At the DFT (r2SCAN) level, La diffusion via vacancies in Mo3Si (space group Pm-3n, no. 223) (replacing molybdenum, with a molybdenum-site vacancy as its partner) (remark: this method missed its lab check) shows an activation energy of diffusion at a fixed vacancy concentration of 1.83 eV.
According to DFT (r2SCAN), Y_Ti in Ti2N (space group P42/mnm, no. 136) (remark: not checked against measurements) has a heat of solution of yttrium (references: bulk Y and bulk Ti) of 2.02 eV.
According to transition-state theory on CCSD(T)//ωB97M-V, the gas-phase reaction MoHI3 → MoI2 + HI (remark: not checked against measurements; the program warned about an electronic state; the products need a change of spin) has a log10 k∞ (s⁻¹) at 200 °C of -14.9, a log10 k∞ (s⁻¹) at 300 °C of -9.8 and a log10 k∞ (s⁻¹) at 400 °C of -6.2.
According to transition-state theory with Eckart tunneling on r2SCAN-D4//ωB97X-D3(BJ), the gas-phase formation of CH3N(CH3)SiH2PH2 and H2 from SiH3N(CH3)2 and PH3 by protonolysis (remark: the same calculation in ωB97M-V missed its lab check on rates) has a log₁₀ of the second-order rate constant (cm³ molecule⁻¹ s⁻¹) in the infinite-pressure limit at 100 °C of -39.9, a log₁₀ of the second-order rate constant (cm³ molecule⁻¹ s⁻¹) in the infinite-pressure limit at 200 °C of -34.6, a log₁₀ of the second-order rate constant (cm³ molecule⁻¹ s⁻¹) in the infinite-pressure limit at 300 °C of -31.1 and a log₁₀ of the second-order rate constant (cm³ molecule⁻¹ s⁻¹) in the infinite-pressure limit at 400 °C of -28.5.
At the hybrid DFT (HSE06) level, Y_Zr in ZrHfO4 (space group Pc, no. 7) (polar orthorhombic phase, Hf and Zr in alternate (001) planes, charge +1, spin 1, about C1 symmetry, nucleus: O with 2 Hf at 2.08 to 2.13 Å, 1 Zr at 2.20 Å and 1 Y at 3.04 Å, 4.61 Å from the atom with the most spin) (remark: a lower, rearranged state exists) shows a principal component of A(¹⁷O) with the smallest absolute value of 0.15 MHz, a ¹⁷O principal hyperfine coupling constant (middle by magnitude) of 0.26 MHz, a ¹⁷O A-tensor eigenvalue of largest magnitude of -12.0 MHz and an A_iso^core(¹⁷O) of 3.38 MHz.
According to hybrid DFT (HSE06), an O vacancy near the interface of HfO2 on Ge(001) (0.4 Å into the amorphous HfO2 from interface 1, the upper (001) face of Ge against HfO2, at a site bonded to 2 Ge + 1 Hf) (remark: one site in one model; one charge is only metastable; includes a wider rearrangement of the stack; the carrier is trapped on other atoms nearby; this method missed its lab check) has a defect level (+1/0) above EV of germanium of -0.20 eV, a (+1/0) charge transition level below the CBM of Ge of 0.87 eV, a (+1/0) charge transition level above the a-HfO2 VBM of 1.69 eV and a CTL (+1/0) depth below the a-HfO2 CBM of 3.87 eV.
According to HISS, As_Ga in CuAu-type GaInAs2 (overall spin moment 1 μB when the defect charge is +1, 0 μB when it is 0) (remark: such values missed their lab check) has a Franck–Condon shift dFC in charge state +1, from the geometry of charge state 0 of 0.13 eV, a HR factor, q = +1, starting at the q = 0 geometry of 8.5, an accepting-mode phonon energy ħΩ for charge state +1, along the +1/0 configuration coordinate of 15 meV, a Franck–Condon shift dFC in charge state 0, from the geometry of charge state +1 of 0.14 eV, a HR factor, q = 0, starting at the q = +1 geometry of 8.5 and an accepting-mode phonon energy ħΩ for charge state 0, along the +1/0 configuration coordinate of 15 meV.
According to r2SCAN+rVV10, a free-standing (110) film of 6 cation layers cut from rutile (P42/mnm) TiO2 (2×1 cell, bare, doped with 1 La for Ti and 1 F for O per 38 Å² cell, dopants in the middle layers) (remark: not checked against measurements) has a dopant-induced mean bond-vector change of cation layer 1 (counted from each surface and averaged over both faces) of 0.03 Å, a dopant-induced mean bond-vector change of cation layer 2 (counted from each surface and averaged over both faces) of 0.10 Å and a dopant-induced mean bond-vector change of cation layer 3 (counted from each surface and averaged over both faces) of 0.28 Å.
According to rev-vdW-DF2, the transition state for diffusion of F into the Nb(110) surface (1.6 F atoms/nm², between its most stable site up to 2.15 Å deep and that 2.15 to 4.3 Å deep) has a largest atomic displacement in the host lattice of 0.43 Å and a host strain energy E_strain of 1.48 eV.
At the HSE06-D3(BJ)//r2SCAN+rVV10 with a CCSD(T) cluster correction level, the reaction O-H* + BCl3 + MeNH2 → O-BCl2* + MeNH2·HCl (first ligand exchange) on α-cristobalite SiO2(101) surface with 4.9 single silanol groups/nm² (simulation box cross-sectional area: 1.63 nm2) (remark: r2SCAN+rVV10 missed its lab check on barriers; a barrierless path may exist; a higher saddle may lie on the way; the saddle covers only a later part of the step; the saddle covers only part of the step) shows a backward activation energy from the adsorbed product complex of 0.14 eV.
At the hybrid DFT (HSE06) level, Fe_i in orthorhombic Ta3N5 shows a nearest-neighbour distance dNN of Fe (neighbour: N), charge +4 of 1.86 Å, a nearest-neighbour distance dNN of Fe (neighbour: N), charge +3 of 2.17 Å, a nearest-neighbour distance dNN of Fe (neighbour: N), charge +2 of 2.24 Å and a nearest-neighbour distance dNN of Fe (neighbour: N), charge +1 of 2.25 Å.
According to r2SCAN+rVV10, Si DB with N_2O backbonding near the Si2N2O/Si(001) interface (3.4 Å into the amorphous Si2N2O from interface 2, total charge 0, reaction: Si• + HF → Si-F + H) (remark: one path at one site in one model; the released atom ends up bonded, not free; an end point may not be fully relaxed; the reactants have a lower arrangement; not checked against measurements) has an EIS relative to neutral DB + HF(g) of -0.05 eV.
According to rev-vdW-DF2 on r2SCAN+rVV10 geometries, one Br atom on free-standing graphene with a divacancy whose 4 rim atoms are replaced by N (where it lands) has a net spin moment of 1 μB.
According to rev-vdW-DF2, the reaction SiOCH(CH3)2* → CH3CH(CH3)O* + Si* on Si/Ti-terminated C54-TiSi2(131) (axes a < b < c) (remark: not checked against measurements) has a reaction energy relative to isolated adsorbed species, without coadsorbate interactions of -0.45 eV.
According to r2SCAN+rVV10, the reaction O-H* + WF6 → O-WF5* + HF (first ligand exchange) on hydroxylated ZnO(10-10) (wurtzite) with 3.0 terminal OH, 3.0 bridging OH and 3.0 H2O per square nanometre (slab model with a 1.34 nm² lateral cell) (remark: not checked against measurements) has a reaction energy ΔE, separated reactants → separated products, at the most favorable site found of -0.84 eV.
According to r2SCAN on r2SCAN+rVV10 geometries, the reaction B-C + CH3OH → B-OCH3 + H-C of one molecule with one B-C bond in amorphous SiBCN with 8 at.% H (Si28B24N54C8H10 model) (one representative bond, d(B–C) = 1.6 Å, attacked B bound to 2 N + 1 C, leaving C to 2 B + 2 Si, angles to the bond at C = 92°, 118°, 121°) (remark: barely checked against measurements; the glass is a bond-switching model; other bonds change too; this glass's gap and easiest reactions may be those of defects; probably about 0.2 eV too low, to judge by coupled cluster on molecules; includes the molecule's move from another atom, where it may react more easily) has an activation energy relative to the molecule's lowest-energy state next to the bond of 3.45 eV.